crystal; symmetry; case; theory; remark; isotropic component of the phosphorus-31 hyperfine tensor [MHz]; ³¹P anisotropic hyperfine coupling constant b (A∥ = a + 2b) [MHz]
zinc-blende InP; F-43m; interstitial P, charge 0, spin 1/2, about Cs symmetry, nucleus: P with 1 P at 2.13 Å and 3 In at 2.45 to 2.94 Å, part of the defect and with the most spin; PBEsol on HSE06 geometries; "the isotropic part lacks core polarization; in a test radical the isotropic part was over 25% off the all-electron value"; 54.4; 166
zinc-blende GaP; F-43m; interstitial P, charge 0, spin 1/2, about Cs symmetry, nucleus: P with 4 Ga at 2.36 to 2.39 Å, 3.12 Å from the atom with the most spin, mean of 2 alike; HSE06; the isotropic part lacks core polarization; 110; 6.98
α-quartz SiO2; P3221; Mg on Si's site next to P on Si's site, charge 0, spin 1/2, about C1 symmetry, nucleus: P with 4 O at 1.48 to 1.55 Å, part of the defect, 4.16 Å from the atom with the most spin; HSE06; "HSE06, which gave the structure, may spread the hole too far; the isotropic part lacks core polarization"; -0.16; 0.38